Simulation summary

compound & symmetry & system & method & remark & result \\
\hline
ordered YTe0.5Se0.5 & R3m, rhombohedral & uniaxial strain ∥ [11-20]: -0.75% & HSE06 & - & mean atomic volume 26.1 Å³ per atom \\
AcLuSe3 & Cmcm, orthorhombic & - & MACE-MPA-0 (machine-learned potential) & - & minimum optical phonon frequency ω_min at the Γ point (imaginary modes negative) 44.46 cm⁻¹ \\
Cd2Zn3S2Se3 & R3m & +1% biaxial strain in the (11-20) plane & r2SCAN & - & theoretical smallest valence-to-conduction band gap at the same k-point 1.133 eV \\
TaAu5 & C2/m, monoclinic & - & MACE-MPA-0 (machine-learned potential) & doubtful: it relaxed to a cell whose proportions differ from the given one's by over 8% & bulk modulus K 149 GPa \\
Mo2RuNi & Cmmm & - & PBEsol & - & intrinsic resistivity at 300 K 12.4 μΩ cm \\
In4N2PSb & P3m1, trigonal & (0001) biaxial strain, ε = -1% & HSE06 & - & avg. in-plane stress (+ = tension) -1.418 GPa \\
PtAu & Pmmn, orthorhombic & - & PBEsol & - & heat of formation 0.06 eV per atom \\
Rb2ZnGeS4 & I-42m, tetragonal & - & PET-OMAD-S (machine-learned potential) & - & minimum optical phonon frequency ω_min at the Γ point (imaginary modes negative) 55.82 cm⁻¹ \\
Ag2CrInO4 & C2/m, monoclinic & - & PBEsol+DMFT & not the ground state & theoretical energy gap 1.46 eV \\
La2RhC & Immm, orthorhombic & - & optB88-vdW & - & average DOS within approximately ±0.2 eV of the Fermi level 0.887 states/eV per atom; Fermi velocity averaged over the Fermi surface 3.015 10⁵ m/s \\
LiRu2Si & Fm-3m & on the lattice of LiCo2Si & MACE-MPA-0 (machine-learned potential) & - & minimum optical phonon frequency ω_min at the Γ point (imaginary modes negative) 260.6 cm⁻¹ \\
EuAl2GaSi & I4mm, tetragonal & - & r2SCAN & - & minimum optical phonon frequency ω_min at the Γ point (imaginary modes negative) 106.6 cm⁻¹ \\
W6ZnSi & Pm-3, cubic & - & HSE06 & - & minimum optical phonon frequency ω_min at the Γ point (imaginary modes negative) 124.4 cm⁻¹ \\
ordered CaZn2S2.5Se0.5 & P3m1, trigonal & - & evGW0@r2SCAN & - & theoretical smallest valence-to-conduction band gap at the same k-point 2.930 eV \\
SrZrN2 & R-3m & +2.4% biaxial strain in the (0001) plane & r2SCAN & - & strain energy E_s 18.64 meV atom⁻¹; avg. in-plane stress (+ = tension) 8.364 GPa \\
TlBiTe2 & R3m, rhombohedral & - & r2SCAN & - & mean atomic volume 36.2 Å³ per atom \\